{"compound": "cubic perovskite SrSiO3", "method": "HSE06+BSE", "refractive index at 589 nm with excitons": 1.980, "measured": "SrSiO3 (monoclinic): refractive index 1.599 (at 589 nm, smaller of two listed indices)"}